| Compound | Space group | Case | Functional | Remark | Result |
|---|---|---|---|---|---|
| Ag2AuVSe4 | P-42m | - | DFT-LDA | doubtful: the gap is so narrow that the bands may be inverted | hole eff. mass (directional harmonic avg.) 0.560 m_e |
| Ba3Sr2Pt | - | (100) film, about 9 Å thick (on the ordered crystal's own axes), with La for the outermost Ba | GGA-PBEsol | - | average nearest-neighbor distance ⟨d_NN⟩ 3.321 angstrom; z_max − z_min of the atomic positions 6.641 angstrom; nearest-neighbour distance from a substitution site to the rest of the slab 2.707 angstrom |
| α2-trititanium aluminide | - | rhodium substitutional on titanium, on 1 of 18 sublattice sites | MS-B86bl | doubtful: it includes the strain energy of another functional's geometry | ΔE_sub -0.69 eV |
| HfIrCuAl | F-43m | vanadium substitutional on hafnium, on 1 of 8 sublattice sites | BLYP | doubtful: it includes the strain energy of another functional's geometry | ΔE_sub 0.93 eV |